DFT results

DFT-r2SCAN run on ordered Cd0.5Zn0.5S0.5Se0.5 (space group R3m), applied [1-100]–[0001] shear of +2.25% finished: mean distance to the nearest neighbour = 2.437 Å, shortest distance from S to its first shell of neighbours = 2.322 Å, longest distance from S to its first shell of neighbours = 2.524 Å
DFT-HSE06 run on CoAl2SO8 (space group Cmmm), ε_biax = +1.6% in the (001) plane, all other strains zero finished: mean distance to the nearest neighbour = 1.725 Å, shortest distance from Al to its first shell of neighbours = 1.818 Å, longest distance from Al to its first shell of neighbours = 2.057 Å
DFT-PBEsol run on NbNi7 (space group Fm-3m), on the lattice of NbRh7 finished: mean distance to the nearest neighbour = 2.699 Å, mean distance from the Ni site to its 12 nearest neighbours = 2.699 Å
DFT-r2SCAN run on Ru2Al3 (space group I4/mmm), -1.5% biaxial strain in the (001) plane, other dimensions held finished: mean distance to the nearest neighbour = 2.514 Å, shortest distance from Ru to its first shell of neighbours = 2.487 Å, longest distance from Ru to its first shell of neighbours = 3.032 Å
DFT-r2SCAN run on BaSc4O7 (space group Pmn2_1), lattice fixed to that of BaGa4O7 finished: mean distance to the nearest neighbour = 1.989 Å, mean distance from the Sc site to its 4 nearest neighbours = 1.960 Å
DFT-r2SCAN run on Ca3HfGeO7 (space group I4mm), lattice fixed to that of Sr3HfGeO7 finished: mean distance to the nearest neighbour = 2.084 Å, mean distance from the Ca site to its first shell of neighbours = 2.763 Å
DFT-PBEsol run on TiAg4Cu5 (space group P3m1), lattice fixed to that of CoAg4Cu5 finished: mean distance to the nearest neighbour = 2.594 Å, mean distance from the Ti site to its 12 nearest neighbours = 2.724 Å
DFT-HSE06 run on Li2PtH6 (lithium hexahydridoplatinate(IV)) (space group Fm-3m), ε = +2% along [110], all other strain components zero finished: mean distance to the nearest neighbour = 1.791 Å, shortest distance from H to its first shell of neighbours = 1.630 Å, longest distance from H to its first shell of neighbours = 1.630 Å
DFT-r2SCAN run on Sc2Se (space group P6_3mc), lattice fixed to that of Sc2S finished: mean distance to the nearest neighbour = 2.624 Å, mean distance from the Se site to its 6 nearest neighbours = 2.625 Å
r2SCAN+rVV10 run on BTe (space group Fmm2), applied [010]–[100] shear of +3.38% finished: mean distance to the nearest neighbour = 2.005 Å, shortest distance from Te to its first shell of neighbours = 2.300 Å, longest distance from Te to its first shell of neighbours = 2.306 Å
DFT-r2SCAN run on RuCo4NiGa2 (space group R-3m), lattice fixed to that of RuCo4NiAl2 finished: mean distance to the nearest neighbour = 2.442 Å, mean distance from the Ga site to its 14 nearest neighbours = 2.647 Å
DFT-PBEsol run on CrTe2 (chromium ditelluride) (space group Pnnm), ε_biax = +1% in the (001) plane, all other strains zero (remark: not the ground state) finished: mean distance to the nearest neighbour = 2.651 Å, shortest distance from Cr to its first shell of neighbours = 2.651 Å, longest distance from Cr to its first shell of neighbours = 2.651 Å
DFT-r2SCAN run on PtAu5 (space group P-62m), -3% uniaxial strain along [1-100], other dimensions held finished: mean distance to the nearest neighbour = 2.772 Å, shortest distance from Au to its first shell of neighbours = 2.747 Å, longest distance from Au to its first shell of neighbours = 2.925 Å
DFT-PBEsol run on V3Mn5Co3Zn (space group P3m1), on the lattice of Nb3Mn5Co3Zn (remark: doubtful) finished: mean distance to the nearest neighbour = 2.433 Å, mean distance from the V site to its 16 nearest neighbours = 2.781 Å
DFT-r2SCAN run on Zr2Ta2C3 (space group C2/m), applied [001]–[010] shear of +4.5% finished: mean distance to the nearest neighbour = 2.191 Å, shortest distance from Ta to its first shell of neighbours = 2.145 Å, longest distance from Ta to its first shell of neighbours = 2.204 Å
DFT-HSE06 run on CsGaTe2 (space group Ama2), +2.25% shear strain between [100] and [001] finished: mean distance to the nearest neighbour = 2.946 Å, shortest distance from Ga to its first shell of neighbours = 2.624 Å, longest distance from Ga to its first shell of neighbours = 2.646 Å
DFT-PBEsol run on Ba2CaOsO6 (space group I4/m) (remark: not the ground state; doubtful: the cell's symmetry or starting geometry may have kept it from a lower structure) finished: mean distance to the nearest neighbour = 2.149 Å
DFT-PBEsol run on CsCrSb2S7 (space group C2), spins 120° spiral finished: mean distance to the nearest neighbour = 2.467 Å
DFT-r2SCAN run on Nb2As2P (space group Cm), on the lattice of Mo2As2P finished: mean distance to the nearest neighbour = 2.385 Å, mean distance from the Nb site to its 6 nearest neighbours = 2.519 Å
DFT-r2SCAN run on Mn6ZnSnN2 (space group P4/mmm), ε = +3% along [100], all other strain components zero finished: mean distance to the nearest neighbour = 2.185 Å, shortest distance from N to its first shell of neighbours = 1.989 Å, longest distance from N to its first shell of neighbours = 2.074 Å
DFT-r2SCAN run on YLuAu6 (space group Pmm2), ε = +1.5% along [001], all other strain components zero finished: mean distance to the nearest neighbour = 2.960 Å, shortest distance from Y to its first shell of neighbours = 3.003 Å, longest distance from Y to its first shell of neighbours = 3.075 Å
DFT-r2SCAN run on In4Ta2O11 (space group P-1), lattice fixed to that of Bi4Ta2O11 finished: mean distance to the nearest neighbour = 2.001 Å, mean distance from the In site to its first shell of neighbours = 2.334 Å
r2SCAN+rVV10 run on MoHf2Se3Te3 (space group P3m1), lattice fixed to that of MoW2Se3Te3 finished: mean distance to the nearest neighbour = 2.666 Å, mean distance from the Hf site to its 6 nearest neighbours = 2.659 Å
DFT-HSE06 run on NaAlSiSe4 (space group I-4), lattice fixed to that of NaAlSiS4 finished: mean distance to the nearest neighbour = 2.336 Å, mean distance from the Se site to its 2 nearest neighbours = 2.303 Å